Computed values

Ba₆PtAu₂Zn intermetallic (R3), V_Au⁰ defect (next to 1 Zn), periodic cell with 30 atoms
functional: GGA-PBEsol
density of states within about 0.4 eV of the Fermi energy: 0.829 states/eV per atom

ScCuIn intermetallic (P31m), In_Sc⁰ defect, periodic cell with 27 atoms
functional: HSE
density of states within about 0.4 eV of the Fermi energy: 0.327 states/eV per atom